## fluorinated β-Ga2O3(010), with 11.6 F per nm², reaction Ga* + 3 F* + 3 CH3OH(g) → Ga vacancy + Ga(OCH3)3(g) + 3 HF(g) at a top Ga atom (originally bonded to 3 F and 2 O), 1.37 nm² cell
HSE06-D3(BJ)//r2SCAN+rVV10 results
remark: r2SCAN+rVV10 missed its lab check on which materials etch; the surface is metastable, as it has a lower form
overall reaction energy per atom removed: 5.13 eV

## (100) facet of HfF4, reaction Hf* + 4 F* + CH4(g) → Hf vacancy + HfF3(CH3)(g) + HF(g) at a top Hf atom (originally bonded to 6 F), periodic surface cell, 1.52 nm² in area
rev-vdW-DF2//r2SCAN+rVV10 results
remark: r2SCAN+rVV10 missed its lab check on which materials etch
overall reaction energy per atom removed: 4.90 eV

## Ru(0001) with an adatom, reaction Ru* + 2 Hhfac(g) → Ru(hfac)2(g) + H2(g) at the added Ru atom (originally bonded to 3 Ru), periodic surface cell, 1.57 nm² in area
r2SCAN+rVV10 results
remark: not checked against measurements
overall reaction energy per atom removed: 0.29 eV

## α-AlF3(01-12) with one added AlF3 unit, reaction Al* + 3 F* + 3 H(Me2amd)(g) → Al(Me2amd)3(g) + 3 HF(g) (Me2amd = N,N'-dimethylacetamidinate) at the added Al atom (originally bonded to 5 F), 1.92 nm² cell
ωB97M-V//r2SCAN+rVV10 results
remark: r2SCAN+rVV10 missed its lab check on which materials etch
overall reaction energy per atom removed: 4.26 eV

## fluorinated anatase TiO2(101), with 10.3 F per nm², reaction Ti* + 4 F* + 4 HCl(g) → Ti vacancy + TiCl4(g) + 4 HF(g) at a top Ti atom (originally bonded to 4 O and 2 F), 1.16 nm² cell
HSE06-D3(BJ)//r2SCAN+rVV10 results
remark: r2SCAN+rVV10 missed its lab check on which materials etch
overall reaction energy per atom removed: 4.29 eV

## fluorinated w-ZnO(10-10) (11.9 F/nm²), reaction Zn* + 2 F* + Zn(C2H5)2(g) → Zn vacancy + 2 ZnF(C2H5)(g) at a top Zn atom (originally bonded to 4 F and 1 O), periodic surface cell, 1.34 nm² in area
RPBE//r2SCAN+rVV10 results
remark: r2SCAN+rVV10 missed its lab check on which materials etch; the surface is metastable, as it has a lower form
overall reaction energy per atom removed: 0.80 eV

## clean α-Al2O3(0001) surface, reaction Al* + 3 HCl(g) + 2 PMe3(g) → Al vacancy holding 3 H + AlCl3(PMe3)2(g) at a top Al atom (originally bonded to 3 O), periodic surface cell, 1.37 nm² in area
HSE06-D3(BJ)//r2SCAN+rVV10 results
remark: not checked against measurements
overall reaction energy per atom removed: -3.83 eV

## LiF bulk phase (Fm-3m), etch reaction LiF(s) + Hacac(g) → Li(acac)(g) + HF(g)
r2SCAN+rVV10 results
overall reaction energy per atom removed: 2.31 eV

## β-ZrF4(100) with one added ZrF4 unit, reaction Zr* + 4 F* + Al(CH3)3(g) → ZrF3(CH3)(g) + AlF(CH3)2(g) at the added Zr atom (originally bonded to 6 F), 1.54 nm² cell
ωB97M-V//r2SCAN+rVV10 results
remark: r2SCAN+rVV10 missed its lab check on which materials etch
overall reaction energy per atom removed: 2.26 eV

## amorphous AlOF, reaction Al* + 3 F* + 3 HNMe2(g) → Al vacancy + Al(NMe2)3(g) + 3 HF(g) at a top Al atom (originally bonded to 4 F and 2 O), in a rebuilt form of the surface, 1.39 nm² cell
ωB97M-V//r2SCAN+rVV10 results
remark: r2SCAN+rVV10 missed its lab check on which materials etch; one site of one small amorphous model
overall reaction energy per atom removed: 8.48 eV

## non-crystalline HfO2 with 6.7 F atoms per square nanometre, reaction Hf* + 4 F* + TMEDA(g) → Hf vacancy + HfF4(TMEDA)(g) (TMEDA = tetramethylethylenediamine) at a top Hf atom (originally bonded to 5 F and 1 O), periodic surface cell, 1.19 nm² in area
RPBE//r2SCAN+rVV10 results
remark: not checked against measurements; one patch of a glass that a learned potential made; the surface is metastable, as it has a lower form
overall reaction energy per atom removed: 0.53 eV

## LaF3(0001), reaction La* + 3 F* + NH3(g) → La vacancy + LaF3(NH3)(g) at a top La atom (originally bonded to 9 F), 1.33 nm² cell
HSE06-D3(BJ)//r2SCAN+rVV10 results
remark: not checked against measurements
overall reaction energy per atom removed: 4.92 eV

## ZnF2(110) with a single ZnF2 unit added, reaction Zn* + 2 F* + 2 Sn(acac)2(g) → Zn(acac)2(g) + 2 SnF(acac)(g) at the added Zn atom (originally bonded to 5 F), periodic surface cell, 1.65 nm² in area
rev-vdW-DF2//r2SCAN+rVV10 results
remark: r2SCAN+rVV10 missed its lab check on which materials etch
overall reaction energy per atom removed: 0.47 eV

## (01-12) facet of InF3, reaction In* + 3 F* + PMe3(g) → In vacancy + InF3(PMe3)(g) at a top In atom (originally bonded to 6 F), periodic surface cell, 1.17 nm² in area
HSE06-D3(BJ)//r2SCAN+rVV10 results
remark: not checked against measurements
overall reaction energy per atom removed: 3.14 eV

## GaF3 bulk phase (R-3c), etch reaction GaF3(s) + 2 CH4(g) → GaF(CH3)2(g) + 2 HF(g)
RPBE//r2SCAN+rVV10 results
remark: only r2SCAN+rVV10 has a lab check's verdict
overall reaction energy per atom removed: 2.65 eV

## bulk MgF2 (P42/mnm), etch reaction MgF2(s) + PMe3(g) → MgF2(PMe3)(g)
HSE06-D3(BJ)//r2SCAN+rVV10 results
remark: only r2SCAN+rVV10 has a lab check's verdict
overall reaction energy per atom removed: 3.11 eV

## CuI bulk phase (F-43m), etch reaction CuI(s) + TMEDA(g) → CuI(TMEDA)(g) (TMEDA = tetramethylethylenediamine)
rev-vdW-DF2//r2SCAN+rVV10 results
remark: only r2SCAN+rVV10 has a lab check's verdict
overall reaction energy per atom removed: 0.30 eV

## CuCl2(001), reaction Cu* + 2 Cl* + CH4(g) → Cu vacancy + CuCl(CH3)(g) + HCl(g) at a top Cu atom (originally bonded to 4 Cl), 1.67 nm² cell
rev-vdW-DF2//r2SCAN+rVV10 results
remark: r2SCAN+rVV10 missed its lab check on which materials etch; a lower magnetic state may exist; its electronic state is in doubt
overall reaction energy per atom removed: 4.21 eV

## PbF2 bulk phase (Fm-3m), etch reaction PbF2(s) + Hacac(g) → PbF(acac)(g) + HF(g)
RPBE//r2SCAN+rVV10 results
remark: only r2SCAN+rVV10 has a lab check's verdict
overall reaction energy per atom removed: 1.28 eV

## (100) facet of δ-ZnCl2, reaction Zn* + 2 Cl* + HNMe2(g) → Zn vacancy + ZnCl(NMe2)(g) + HCl(g) at a top Zn atom (originally bonded to 4 Cl), periodic surface cell, 1.82 nm² in area
rev-vdW-DF2//r2SCAN+rVV10 results
remark: r2SCAN+rVV10 missed its lab check on which materials etch
overall reaction energy per atom removed: 3.38 eV

## amorphous HfOF2, reaction Hf* + 4 F* + 3 SiBr4(g) → Hf vacancy + HfFBr3(g) + 3 SiFBr3(g) at a top Hf atom (originally bonded to 6 F), periodic surface cell, 1.39 nm² in area
RPBE//r2SCAN+rVV10 results
remark: r2SCAN+rVV10 missed its lab check on which materials etch; one site of one small amorphous model
overall reaction energy per atom removed: 0.08 eV

## (10-14) facet of MgCl2, reaction Mg* + 2 Cl* + H(Me2amd)(g) → Mg vacancy + MgCl(Me2amd)(g) + HCl(g) (Me2amd = N,N'-dimethylacetamidinate) at a top Mg atom (originally bonded to 5 Cl), periodic surface cell, 1.56 nm² in area
HSE06-D3(BJ)//r2SCAN+rVV10 results
remark: r2SCAN+rVV10 missed its lab check on which materials etch
overall reaction energy per atom removed: 3.59 eV

## (111) facet of SrF2, reaction Sr* + 2 F* + H(Me2amd)(g) → Sr vacancy + SrF(Me2amd)(g) + HF(g) (Me2amd = N,N'-dimethylacetamidinate) at a top Sr atom (originally bonded to 7 F), periodic surface cell, 1.29 nm² in area
rev-vdW-DF2//r2SCAN+rVV10 results
remark: r2SCAN+rVV10 missed its lab check on which materials etch
overall reaction energy per atom removed: 6.63 eV

## solid copper (Fm-3m), etch reaction Cu(s) + 2 H(Me2amd)(g) → Cu(Me2amd)2(g) + H2(g) (Me2amd = N,N'-dimethylacetamidinate)
rev-vdW-DF2//r2SCAN+rVV10 results
remark: only r2SCAN+rVV10 has a lab check's verdict
overall reaction energy per atom removed: 2.14 eV

## (10-14) facet of MnCl2, reaction Mn* + 2 Cl* + Hhfac(g) → Mn vacancy + MnCl(hfac)(g) + HCl(g) at a top Mn atom (originally bonded to 5 Cl), periodic surface cell, 1.58 nm² in area
ωB97M-V//r2SCAN+rVV10 results
remark: r2SCAN+rVV10 missed its lab check on which materials etch
overall reaction energy per atom removed: 2.85 eV

## (001) facet of SnF4, reaction Sn* + 4 F* + HCl(g) → Sn vacancy + SnF3Cl(g) + HF(g) at a top Sn atom (originally bonded to 6 F), periodic surface cell, 1.65 nm² in area
ωB97M-V//r2SCAN+rVV10 results
remark: r2SCAN+rVV10 missed its lab check on which materials etch
overall reaction energy per atom removed: 3.85 eV

## (100) facet of HfF4, reaction Hf* + 4 F* + 3 Si(CH3)3(OCH3)(g) → Hf vacancy + HfF(OCH3)3(g) + 3 SiF(CH3)3(g) at a top Hf atom (originally bonded to 6 F), periodic surface cell, 1.52 nm² in area
HSE06-D3(BJ)//r2SCAN+rVV10 results
remark: r2SCAN+rVV10 missed its lab check on which materials etch
overall reaction energy per atom removed: 2.88 eV

## NiCl2 bulk phase (R-3m), etch reaction NiCl2(s) + 2 CNCH3(g) → NiCl2(CNCH3)2(g)
rev-vdW-DF2//r2SCAN+rVV10 results
remark: only r2SCAN+rVV10 has a lab check's verdict; another spin state is close in energy
overall reaction energy per atom removed: -1.05 eV

## Y2O3 bulk phase (Ia-3), etch reaction 1/2 Y2O3(s) + 3 HCl(g) + CO(g) → YCl3(CO)(g) + 1.5 H2O(g)
r2SCAN+rVV10 results
overall reaction energy per atom removed: 0.56 eV

## m-ZrO2(-111) fluorinated to 18.0 F per nm², reaction Zr* + 4 F* + THF(g) → Zr vacancy + ZrF4(THF)(g) at a top Zr atom (originally bonded to already come out onto the surface, 6.4 Å from its site, and has 6 F), restructured surface, 1.33 nm² supercell
ωB97M-V//r2SCAN+rVV10 results
remark: not checked against measurements; the surface has many rebuilt forms, and lower ones may exist; the surface is metastable, as it has a lower form
overall reaction energy per atom removed: 1.50 eV

## YF3 bulk phase (Pnma), etch reaction YF3(s) + 3 CH4(g) → Y(CH3)3(g) + 3 HF(g)
RPBE//r2SCAN+rVV10 results
remark: only r2SCAN+rVV10 has a lab check's verdict
overall reaction energy per atom removed: 10.68 eV